Calculated properties

amorphous In-Zn oxide (In:Zn = 2:1), In atom (bonded to 5 O at 2.06 to 2.30 Å), defect-free, quenched sample 1 / DFT-r2SCAN (remark: such values missed their lab check, which had only other elements; a learned potential made the glass) / ¹¹⁵In quadrupolar coupling constant C_Q 165 MHz / quadrupolar asymmetry 0.67
the reaction CHCH2CH2C* → CCH2CH2C* + H* on Ir(111) / rev-vdW-DF2 (remark: not checked against measurements) / reaction energy with each species adsorbed separately -0.63 eV
Rh(MeCp)(chd) adsorbed on Rh(211), chd: 1,3-cyclohexadiene / rev-vdW-DF2 (remark: this method missed its lab check) / energy of adsorption (negative = exothermic) -3.15 eV / formation energy relative to Rh(s), CH4(g) and H2(g) 9.93 eV
amorphous 2:1:1 indium-gallium-zinc oxide, Zn atom (bonded to 5 O at 1.93 to 2.45 Å), defect-free, quenched sample 4 / r²SCAN with semicore states (remark: such values missed their lab check; a learned potential made the glass) / C_Q(⁶⁷Zn) -21.9 MHz
Ru(CO)2* fragmentation step giving Ru(CO)* + CO* on an Ru(10-11) slab / rev-vdW-DF2 / d_TS(Ru-C), breaking bond 3.05 angstrom / magnitude of the imaginary vibrational wavenumber at the saddle point, slab kept rigid 81 cm^-1 / net QTAIM charge on the adsorbate in the transition state -0.77 e / zero-point energy contribution to the forward activation barrier 0.00 eV
bilayer-stepped 4H-SiC(000-1), otherwise H-saturated, reaction C2H2(g) → C2H2* (addition to dangling bonds; one C atom bonds to each site) at an atom of a step's edge and a top atom bonded to it (bare Si and bare C), 2.62 nm² cell / ωB97M-V//r²SCAN+rVV10 (remark: r2SCAN+rVV10 missed its lab check on barriers) / activation barrier from the adsorbed state 0.27 eV / relative energy of the transition state (zero = separated reactants) -0.17 eV / reverse reaction barrier 2.64 eV / overall energy barrier (largest rise from any state to a later one) 0.27 eV
bare amorphous InGaZnO4, C atom (in C2H5O; bonded to 3 H and C) of reacted Si(OEt)4 (split into C6H15O3Si (on O and Zn) and C2H5O (on Zn)), coverage 0.86 per nm² / r²SCAN ΔSCF on r²SCAN+rVV10 geometries (remark: its lab check passed, but had no case like this; one small patch, and a learned potential made the glass; other products may be lower) / BE(C 1s) relative to E_vac of the surface prior to adsorption (single-line experimental calibration) 290.18 eV
diamond-cubic germanium [Fd-3m], substitutional bromine dopant, in the growth that favours it most, with chemical potentials relative to the elements of -1.08 eV for Br and 0 eV for Ge / r²SCAN with HSE06 band edges (remark: an unsure finite-size correction; not converged with the cell's size; not checked against measurements) / defect formation energy ΔH_D,q (q = -1, E_F = E_V) 4.58 eV
H-terminated Si0.5Ge0.5(001)-(2×1) apart from the reaction site, pseudomorphically strained to Si (−2.0%), reaction SiH2Cl2(g) → SiH2Cl* + Cl* (dissociative adsorption) at the two atoms of one dimer (bare Ge and bare Ge), 2.36 nm² cell / r²SCAN+rVV10 (remark: not checked against measurements; one random arrangement of the alloy) / reactant adsorption energy (negative if bound) -0.43 eV / reaction energy ΔE, separated reactants → product -1.58 eV
gaseous InMe(NMe3), name: methyl(trimethylamine)indium / ωB97X-D3(BJ) / distance from the indium centre to a ligand carbon atom 2.242 angstrom / d(In–N) 2.630 angstrom / angle between the In–C and In–N bonds 87 degrees
amorphous Al2Sc, melt-quenched, atoms at rest / PBEsol + Kubo-Greenwood (remark: the same calculation in r2SCAN missed its lab check on glasses; a learned potential made the glass) / residual electrical resistivity ρ_res 132 μΩ·cm
aqueous-phase Si-C bond scission by acidic hydrolysis (H3O⁺) in the Si(OH)3-CH2SiH3 cluster model of SiC or SiCO, 3 further explicit waters, etchant at 1 mol/L, dissociative path / ωB97M-V/SMD//B3LYP-D4 (remark: this method missed its lab check; in ωB97M-V/SMD it lies below a neighboring minimum, so is no barrier from that side; probably too high, as the hydronium must stay beside the bond) / G_rel of the 3rd TS (H transfer, T = 25 °C, zero at separated reactants) 134.0 kJ/mol
gas-phase reaction WOI → WO + I / rev-vdW-DF2//PBE0-D3(BJ) (remark: not checked against measurements; spin-orbit coupling is treated only roughly; a ground state's spin is unsure) / ΔH_r(T = 298 K) 298.6 kJ/mol
C-doped Σ3 (111)[1-10] symmetric tilt grain boundary in bcc Nb, most stable interstitial site, one solute atom per 0.76 nm² / DFT-r2SCAN (remark: this method missed its lab check; a lower structure of the clean boundary exists) / energy of the segregated solute minus that of the solute on an interstitial site in bulk Nb -0.54 eV
amorphous 5:1:6 indium-gallium-zinc oxide, O atom (bonded to 2 In and 1 Ga; 3.06 Å from the defect) at interstitial H (charge +1; as a hydroxyl; nearest metals Zn at 2.2 Å, Zn at 2.5 Å, In at 2.6 Å, In at 2.7 Å and Ga at 2.9 Å) / DFT-r2SCAN (remark: not checked against measurements; a learned potential made the glass; without the cell's charged background, about 0.2 eV higher per unit of positive charge; with the core hole its sign may differ) / initial-state chemical shift of the O 1s binding energy from its mean in the defect-free film 0.20 eV / O 1s binding energy shift without final-state effects, relative to the same atom in the absence of the defect 0.06 eV
pair of neutral Sr and I atoms in vacuum, lowest electronic state found, relative to the separate atoms / scalar-relativistic LDA (remark: not checked against measurements) / potential energy of interaction with the atoms 1.4 Å apart 60.27 eV / potential energy of interaction with the atoms 1.5 Å apart 42.85 eV / potential energy of interaction with the atoms 1.6 Å apart 30.00 eV / potential energy of interaction with the atoms 1.8 Å apart 13.79 eV / potential energy of interaction with the atoms 2 Å apart 4.993 eV / potential energy of interaction with the atoms 2.2 Å apart 0.322 eV